Computed values

* AlHf6Zn [P4/mmm, no. 123]: DFT (r2SCAN) CIE 1976 lightness 82, redness (a*) -2, b* value 3, C*ab 4
* AsPScZr [P4/mmm, no. 123]: DFT (r2SCAN) CIE 1976 lightness 67, redness (a*) -1, b* value -2, C*ab 2
* Be8Mo3Ru [P3m1, no. 156]: DFT (r2SCAN) CIE 1976 lightness 80, redness (a*) 1, b* value -4, C*ab 4
* WAl14 [P42/mnm]: DFT (r2SCAN) CIE 1976 lightness 90, redness (a*) 0.00, b* value -1, C*ab 1
* NiPd2As4 [C2/m]: DFT (r2SCAN) CIE 1976 lightness 83, redness (a*) 1, b* value 4, C*ab 4
* VNiRuPt [Pmmm]: DFT (r2SCAN) CIE 1976 lightness 86, redness (a*) 0.00, b* value 0.00, C*ab 0.00
* Ag6La2Sr [P6/mmm, no. 191]: DFT (r2SCAN) CIE 1976 lightness 82, redness (a*) -4, b* value 11, C*ab 12
* Co3Pt [Pmm2, no. 25]: DFT (r2SCAN) CIE 1976 lightness 86, redness (a*) -1, b* value 2, C*ab 2
* Hf3Ni2Zr [Cmcm, no. 63]: DFT (r2SCAN) CIE 1976 lightness 82, redness (a*) 0.00, b* value 6, C*ab 6
* Ba2BiPSn [P2_1/m, no. 11]: r²SCAN+rVV10 CIE 1976 lightness 68, redness (a*) 1, b* value -2, C*ab 2
* SrRhBi2 [P4/nmm]: r²SCAN+rVV10 CIE 1976 lightness 80, redness (a*) 1, b* value 14, C*ab 14
* AuMo5Ta6 [Immm, no. 71]: DFT (r2SCAN) CIE 1976 lightness 82, redness (a*) 0.00, b* value 4, C*ab 4
* AgIn5Y [P4/mmm, no. 123]: DFT (r2SCAN) CIE 1976 lightness 86, redness (a*) 1, b* value 3, C*ab 3
* AuErSn [P6_3mc, no. 186]: DFT (r2SCAN) CIE 1976 lightness 79, redness (a*) -1, b* value 0.00, C*ab 1
* Cu9Sc2Y [R-3m, no. 166]: DFT (r2SCAN) CIE 1976 lightness 81, redness (a*) 0.00, b* value 10, C*ab 10
* AlC2InMo4 [P-6m2, no. 187]: DFT (r2SCAN) CIE 1976 lightness 72, redness (a*) 11, b* value -1, C*ab 11
* AsAuLa4Se2 [P2/m, no. 10]: r²SCAN+rVV10 CIE 1976 lightness 52, redness (a*) -1, b* value -8, C*ab 8
* GaIr2Sn3Sr2 [Cm, no. 8]: DFT (r2SCAN) CIE 1976 lightness 72, redness (a*) 6, b* value 4, C*ab 7
* Au4InSr2Zn3 [P-4m2, no. 115]: DFT (r2SCAN) CIE 1976 lightness 88, redness (a*) 0.00, b* value 0.00, C*ab 1
* Ga3Rh2Ru [P-3m1, no. 164]: DFT (r2SCAN) CIE 1976 lightness 74, redness (a*) 0.00, b* value 0.00, C*ab 0.00
* Ga3GePd2Sc2 [Cm, no. 8]: DFT (r2SCAN) CIE 1976 lightness 78, redness (a*) 1, b* value 2, C*ab 2
* Ag4Bi3InS8 [R-3m]: DFT (r2SCAN) CIE 1976 lightness 74, redness (a*) -3, b* value -5, C*ab 6
* Li2PtAl [F-43m]: DFT (r2SCAN) CIE 1976 lightness 90, redness (a*) 1, b* value 7, C*ab 7
* AgBiCu4 [F-43m, no. 216]: DFT (r2SCAN) CIE 1976 lightness 83, redness (a*) 2, b* value 6, C*ab 6
* Co2CuNNi [P4/mmm, no. 123]: DFT (r2SCAN) CIE 1976 lightness 74, redness (a*) 1, b* value 7, C*ab 8
* YPd4Si2 [P42/mnm]: DFT (r2SCAN) CIE 1976 lightness 79, redness (a*) 3, b* value 6, C*ab 7
* YOs4P12 [Im-3]: DFT (r2SCAN) CIE 1976 lightness 71, redness (a*) 3, b* value 1, C*ab 3
* AgBaMnP [P4/nmm, no. 129]: DFT (r2SCAN) CIE 1976 lightness 64, redness (a*) 1, b* value -3, C*ab 3
* Y2NiRh3 [R-3m]: DFT (r2SCAN) CIE 1976 lightness 81, redness (a*) 1, b* value -1, C*ab 1
* Al4Mn3Ni [P4/mmm, no. 123]: DFT (r2SCAN) CIE 1976 lightness 76, redness (a*) 1, b* value 4, C*ab 4
* CaMg3Ni [Cmmm, no. 65]: DFT (r2SCAN) CIE 1976 lightness 86, redness (a*) -1, b* value 1, C*ab 1
* CHf4Te5 [C2/m, no. 12]: DFT (r2SCAN) CIE 1976 lightness 67, redness (a*) -2, b* value 2, C*ab 3